Task: estimate the r2SCAN+U result for CuTi2O5 [C2/c].
Answer: bulk modulus 174 GPa